HSE run on In4PN3 [P-43m, No. 215] finished: calculated E_gap = 0.00 eV
HSE12 run on NaRbTeBr4Cl2 [C2, No. 5] finished: calculated E_gap = 3.73 eV
HSE run on InScZnO4 [R3m], on the lattice of InGaZnO4 finished: calculated E_gap = 3.78 eV
r²SCAN run on Al6PtGe2 [P-62m, No. 189] finished: calculated E_gap = 0.00 eV